{"compound": "bare Ru(0001) versus methylated amorphous SiO2 (a model of SiOCH), with 2.8 Si-CH3 and 1.4 OH per nm²", "system": "initial uptake of tricarbonyl(trimethylenemethane)ruthenium after the inhibitor acetic acid (100 Pa; a layer with a one-molecule gap in each cell wherever it stays, which leaves SiOCH with none), partial pressure of the precursor: 10 Pa", "method": "transition-state theory on rev-vdW-DF2//r2SCAN+rVV10 (no better than guessing on published processes)", "remark": "this method missed its lab check on sticking probabilities; first steps on ideal surfaces, not a film's selectivity; one patch of a glass that a learned potential made; the slab may have a lower form; this approach missed its lab check on selectivity; uptake on Ru(0001) is rough; uptake on SiOCH may be too low", "log10 of the ratio of the uptake rate on Ru(0001) to that on SiOCH at 150 °C": -15.2}